A pair made of Ca on the Ga site and Cd on the Ga site in GaN (gallium nitride) (charge -1, spin 1/2, about Cs symmetry, nucleus: Ga with 4 N at 1.90 to 1.96 Å, 3.55 Å from the atom with the most spin, mean of 2 alike) was studied in PBEsol on HSE06 geometries (remark: the isotropic part lacks core polarization), where its gallium-69 contact hyperfine constant equals -15.2 MHz and its anisotropic part (A∥ − a_iso)/2 of the ⁶⁹Ga hyperfine interaction equals 0.19 MHz.